Relaxed structures from a DFT study of cyclo[CH2CH2CH2CH2CH2CH2CHCH] adsorbed on Ir(100)

They can include metastable forms and reference structures, such as a clean host or a free molecule. Learned potentials proposed many of the starting structures, and made any amorphous part.

A slab (C8H14Ir80), relaxed in rev-vdW-DF2 with the first 48 atoms held:
102
Lattice="10.9144 0 0 0 10.9144 0 0 0 27.5" pbc="T T F"
Ir 0 0 6
Ir 2.729 0 6
Ir 5.457 0 6
Ir 8.186 0 6
Ir 0 2.729 6
Ir 2.729 2.729 6
Ir 5.457 2.729 6
Ir 8.186 2.729 6
Ir 0 5.457 6
Ir 2.729 5.457 6
Ir 5.457 5.457 6
Ir 8.186 5.457 6
Ir 0 8.186 6
Ir 2.729 8.186 6
Ir 5.457 8.186 6
Ir 8.186 8.186 6
Ir 1.364 1.364 7.929
Ir 4.093 1.364 7.929
Ir 6.822 1.364 7.929
Ir 9.55 1.364 7.929
Ir 1.364 4.093 7.929
Ir 4.093 4.093 7.929
Ir 6.822 4.093 7.929
Ir 9.55 4.093 7.929
Ir 1.364 6.822 7.929
Ir 4.093 6.822 7.929
Ir 6.822 6.822 7.929
Ir 9.55 6.822 7.929
Ir 1.364 9.55 7.929
Ir 4.093 9.55 7.929
Ir 6.822 9.55 7.929
Ir 9.55 9.55 7.929
Ir 0 0 9.859
Ir 2.729 0 9.859
Ir 5.457 0 9.859
Ir 8.186 0 9.859
Ir 0 2.729 9.859
Ir 2.729 2.729 9.859
Ir 5.457 2.729 9.859
Ir 8.186 2.729 9.859
Ir 0 5.457 9.859
Ir 2.729 5.457 9.859
Ir 5.457 5.457 9.859
Ir 8.186 5.457 9.859
Ir 0 8.186 9.859
Ir 2.729 8.186 9.859
Ir 5.457 8.186 9.859
Ir 8.186 8.186 9.859
Ir 1.366 1.363 11.819
Ir 4.097 1.368 11.836
Ir 6.821 1.36 11.828
Ir 9.549 1.367 11.833
Ir 1.363 4.094 11.818
Ir 4.096 4.087 11.835
Ir 6.821 4.098 11.828
Ir 9.545 4.089 11.837
Ir 1.364 6.826 11.814
Ir 4.088 6.824 11.812
Ir 6.824 6.822 11.812
Ir 9.553 6.818 11.815
Ir 1.364 9.548 11.816
Ir 6.822 9.549 11.81
Ir 4.089 9.554 11.815
Ir 9.555 9.55 11.814
Ir 0.011 2.73 13.645
Ir 2.716 2.729 13.646
Ir 0.009 5.46 13.638
Ir 2.726 5.461 13.637
Ir 5.446 5.483 13.63
Ir -0.001 8.185 13.64
Ir 2.729 8.187 13.64
Ir 5.456 8.187 13.635
Ir 8.187 8.19 13.636
Ir 0.002 10.912 13.64
Ir 2.724 10.912 13.639
Ir 5.458 10.89 13.642
Ir 8.191 10.894 13.633
Ir 5.478 2.731 13.691
Ir 8.163 2.733 13.686
Ir 8.187 5.487 13.653
C 7.556 2.796 15.748
C 6.059 2.831 15.759
H 8.136 4.884 15.885
H 5.684 3.835 16.026
H 7.933 1.811 16.066
H 5.736 0.761 16.284
H 4.286 1.773 16.392
H 9.339 3.745 16.521
C 8.253 3.933 16.48
C 5.369 1.762 16.596
H 6.638 4.537 17.791
H 7.597 1.138 17.918
C 7.69 4.219 17.882
C 5.582 1.919 18.121
H 8.23 5.093 18.283
H 5.159 2.885 18.447
H 4.958 1.145 18.596
C 7.032 1.772 18.621
C 7.8 3.079 18.902
H 8.865 2.834 19.056
H 7.022 1.203 19.564
H 7.441 3.482 19.865

A slab (C8H14Ir80), relaxed in rev-vdW-DF2 with the first 48 atoms held:
102
Lattice="10.9144 0 0 0 10.9144 0 0 0 27.5" pbc="T T F"
Ir 0 0 6
Ir 2.729 0 6
Ir 5.457 0 6
Ir 8.186 0 6
Ir 0 2.729 6
Ir 2.729 2.729 6
Ir 5.457 2.729 6
Ir 8.186 2.729 6
Ir 0 5.457 6
Ir 2.729 5.457 6
Ir 5.457 5.457 6
Ir 8.186 5.457 6
Ir 0 8.186 6
Ir 2.729 8.186 6
Ir 5.457 8.186 6
Ir 8.186 8.186 6
Ir 1.364 1.364 7.929
Ir 4.093 1.364 7.929
Ir 6.822 1.364 7.929
Ir 9.55 1.364 7.929
Ir 1.364 4.093 7.929
Ir 4.093 4.093 7.929
Ir 6.822 4.093 7.929
Ir 9.55 4.093 7.929
Ir 1.364 6.822 7.929
Ir 4.093 6.822 7.929
Ir 6.822 6.822 7.929
Ir 9.55 6.822 7.929
Ir 1.364 9.55 7.929
Ir 4.093 9.55 7.929
Ir 6.822 9.55 7.929
Ir 9.55 9.55 7.929
Ir 0 0 9.859
Ir 2.729 0 9.859
Ir 5.457 0 9.859
Ir 8.186 0 9.859
Ir 0 2.729 9.859
Ir 2.729 2.729 9.859
Ir 5.457 2.729 9.859
Ir 8.186 2.729 9.859
Ir 0 5.457 9.859
Ir 2.729 5.457 9.859
Ir 5.457 5.457 9.859
Ir 8.186 5.457 9.859
Ir 0 8.186 9.859
Ir 2.729 8.186 9.859
Ir 5.457 8.186 9.859
Ir 8.186 8.186 9.859
Ir 1.364 1.363 11.813
Ir 4.089 1.368 11.818
Ir 6.815 1.371 11.808
Ir 9.55 1.361 11.81
Ir 1.35 4.108 11.835
Ir 4.094 4.092 11.812
Ir 6.842 4.108 11.834
Ir 9.551 4.089 11.823
Ir 1.369 6.82 11.824
Ir 4.096 6.821 11.81
Ir 6.825 6.824 11.814
Ir 9.553 6.819 11.847
Ir 1.347 9.529 11.835
Ir 9.547 9.547 11.814
Ir 4.085 9.557 11.808
Ir 6.814 9.559 11.803
Ir 2.728 0.002 13.638
Ir 5.454 0.003 13.634
Ir 8.18 0.006 13.634
Ir 10.911 0.01 13.638
Ir 0.004 2.706 13.632
Ir 2.731 2.726 13.642
Ir 5.455 2.73 13.638
Ir 8.179 2.706 13.636
Ir 2.753 5.453 13.633
Ir 5.448 5.46 13.637
Ir 2.753 8.193 13.636
Ir 5.452 8.191 13.634
Ir 8.147 8.223 13.622
Ir 8.132 5.45 13.698
Ir 0.007 8.242 13.706
Ir 0.061 5.394 13.776
H 8.695 6.094 15.447
H 10.277 7.706 15.396
C 9.752 5.611 15.528
C 10.797 6.646 15.493
H 9.165 3.662 16.136
H 1.884 7.106 16.122
C 9.732 4.506 16.567
C 0.949 6.714 16.561
H 10.754 4.127 16.736
H 1.178 5.696 16.915
H 0.517 8.665 17.377
H 9.259 7.534 17.595
H 8.088 5.359 17.689
C 0.515 7.617 17.726
C 9.075 4.907 17.899
C 10.054 7.292 18.324
H 8.869 3.973 18.448
H 1.283 7.548 18.515
C 9.874 5.842 18.818
H 10.862 5.392 19.027
H 9.892 7.986 19.164
H 9.35 5.861 19.787

A slab (C8H14Ir80), relaxed in rev-vdW-DF2 with the first 48 atoms held:
102
Lattice="10.9144 0 0 0 10.9144 0 0 0 27.5" pbc="T T F"
Ir 0 0 6
Ir 2.729 0 6
Ir 5.457 0 6
Ir 8.186 0 6
Ir 0 2.729 6
Ir 2.729 2.729 6
Ir 5.457 2.729 6
Ir 8.186 2.729 6
Ir 0 5.457 6
Ir 2.729 5.457 6
Ir 5.457 5.457 6
Ir 8.186 5.457 6
Ir 0 8.186 6
Ir 2.729 8.186 6
Ir 5.457 8.186 6
Ir 8.186 8.186 6
Ir 1.364 1.364 7.929
Ir 4.093 1.364 7.929
Ir 6.822 1.364 7.929
Ir 9.55 1.364 7.929
Ir 1.364 4.093 7.929
Ir 4.093 4.093 7.929
Ir 6.822 4.093 7.929
Ir 9.55 4.093 7.929
Ir 1.364 6.822 7.929
Ir 4.093 6.822 7.929
Ir 6.822 6.822 7.929
Ir 9.55 6.822 7.929
Ir 1.364 9.55 7.929
Ir 4.093 9.55 7.929
Ir 6.822 9.55 7.929
Ir 9.55 9.55 7.929
Ir 0 0 9.859
Ir 2.729 0 9.859
Ir 5.457 0 9.859
Ir 8.186 0 9.859
Ir 0 2.729 9.859
Ir 2.729 2.729 9.859
Ir 5.457 2.729 9.859
Ir 8.186 2.729 9.859
Ir 0 5.457 9.859
Ir 2.729 5.457 9.859
Ir 5.457 5.457 9.859
Ir 8.186 5.457 9.859
Ir 0 8.186 9.859
Ir 2.729 8.186 9.859
Ir 5.457 8.186 9.859
Ir 8.186 8.186 9.859
Ir 1.364 1.371 11.818
Ir 4.09 1.365 11.814
Ir 6.826 1.361 11.811
Ir 9.551 1.36 11.814
Ir 1.369 4.098 11.836
Ir 4.094 4.088 11.828
Ir 6.821 4.096 11.831
Ir 9.553 4.092 11.818
Ir 1.364 6.819 11.83
Ir 4.093 6.826 11.827
Ir 6.817 6.817 11.836
Ir 9.547 6.823 11.818
Ir 6.823 9.544 11.817
Ir 1.359 9.553 11.812
Ir 4.094 9.55 11.812
Ir 9.55 9.553 11.815
Ir 0 0.001 13.64
Ir 5.458 0.004 13.636
Ir 5.472 2.706 13.629
Ir 8.188 2.725 13.637
Ir 10.903 2.726 13.637
Ir 8.197 5.457 13.645
Ir 10.904 5.457 13.645
Ir 2.718 8.206 13.631
Ir 8.194 8.188 13.638
Ir 10.912 8.189 13.638
Ir 2.728 10.907 13.636
Ir 8.185 10.913 13.64
Ir 2.727 2.698 13.662
Ir 2.749 5.459 13.687
Ir 5.436 5.455 13.687
Ir 5.458 8.213 13.653
H 2.906 3.209 15.73
C 3.348 5.358 15.746
C 4.841 5.474 15.749
H 5.233 7.616 15.875
H 5.321 4.546 16.098
H 2.865 6.27 16.134
C 2.78 4.117 16.412
H 1.691 4.228 16.532
C 5.404 6.682 16.481
H 6.499 6.582 16.562
H 4.451 3.313 17.556
C 3.44 3.715 17.743
H 3.758 7.325 17.757
C 4.784 6.933 17.869
H 2.853 2.869 18.138
H 5.365 7.749 18.328
H 5.671 5.117 18.688
C 3.52 4.815 18.818
H 2.608 5.438 18.786
C 4.763 5.73 18.831
H 3.495 4.304 19.794
H 4.84 6.136 19.853

A slab (C8H14Ir80), relaxed in rev-vdW-DF2 with the first 48 atoms held:
102
Lattice="10.9144 0 0 0 10.9144 0 0 0 27.5" pbc="T T F"
Ir 0 0 6
Ir 2.729 0 6
Ir 5.457 0 6
Ir 8.186 0 6
Ir 0 2.729 6
Ir 2.729 2.729 6
Ir 5.457 2.729 6
Ir 8.186 2.729 6
Ir 0 5.457 6
Ir 2.729 5.457 6
Ir 5.457 5.457 6
Ir 8.186 5.457 6
Ir 0 8.186 6
Ir 2.729 8.186 6
Ir 5.457 8.186 6
Ir 8.186 8.186 6
Ir 1.364 1.364 7.929
Ir 4.093 1.364 7.929
Ir 6.822 1.364 7.929
Ir 9.55 1.364 7.929
Ir 1.364 4.093 7.929
Ir 4.093 4.093 7.929
Ir 6.822 4.093 7.929
Ir 9.55 4.093 7.929
Ir 1.364 6.822 7.929
Ir 4.093 6.822 7.929
Ir 6.822 6.822 7.929
Ir 9.55 6.822 7.929
Ir 1.364 9.55 7.929
Ir 4.093 9.55 7.929
Ir 6.822 9.55 7.929
Ir 9.55 9.55 7.929
Ir 0 0 9.859
Ir 2.729 0 9.859
Ir 5.457 0 9.859
Ir 8.186 0 9.859
Ir 0 2.729 9.859
Ir 2.729 2.729 9.859
Ir 5.457 2.729 9.859
Ir 8.186 2.729 9.859
Ir 0 5.457 9.859
Ir 2.729 5.457 9.859
Ir 5.457 5.457 9.859
Ir 8.186 5.457 9.859
Ir 0 8.186 9.859
Ir 2.729 8.186 9.859
Ir 5.457 8.186 9.859
Ir 8.186 8.186 9.859
Ir 1.365 1.367 11.808
Ir 4.098 1.365 11.813
Ir 6.821 1.368 11.815
Ir 9.546 1.362 11.813
Ir 1.364 4.09 11.808
Ir 4.097 4.096 11.813
Ir 6.822 4.09 11.815
Ir 9.545 4.093 11.813
Ir 1.365 6.818 11.828
Ir 4.087 6.827 11.838
Ir 6.82 6.82 11.818
Ir 9.555 6.827 11.837
Ir 4.089 9.545 11.837
Ir 9.557 9.544 11.838
Ir 1.364 9.554 11.828
Ir 6.823 9.551 11.818
Ir 0.002 0.03 13.638
Ir 2.734 0.026 13.632
Ir 5.46 0.003 13.639
Ir 8.182 0.003 13.638
Ir -0.001 2.729 13.634
Ir 2.73 2.73 13.634
Ir 5.456 2.729 13.639
Ir 8.187 2.728 13.639
Ir 2.727 5.429 13.638
Ir 10.91 5.433 13.633
Ir 5.461 5.455 13.638
Ir 8.183 5.455 13.639
Ir 5.471 8.187 13.645
Ir 8.173 8.185 13.646
Ir 0.027 8.182 13.697
Ir 2.703 8.191 13.696
C 0.619 8.163 15.783
C 2.116 8.24 15.78
H 3.901 7.064 16.125
H 0.271 7.16 16.087
H 2.463 9.249 16.066
H 9.746 9.334 16.126
H 0.346 10.239 16.296
H 2.385 6.178 16.354
C 2.88 7.155 16.529
C 10.776 9.264 16.513
C 3.021 7.404 18.043
C 10.667 9.069 18.038
H 10.045 8.177 18.236
H 3.65 8.3 18.197
H 3.598 6.555 18.444
H 1.785 9.704 18.45
H 10.092 9.93 18.417
H 0.997 6.79 18.519
C 1.724 7.555 18.845
C 1.064 8.954 18.821
H 1.959 7.303 19.891
H 0.848 9.249 19.86
